Calculated properties

At the r²SCAN+rVV10 level, SrLaSbSe4 [Pnma] shows a G-modulus of 26 GPa and a Young's modulus of 66 GPa.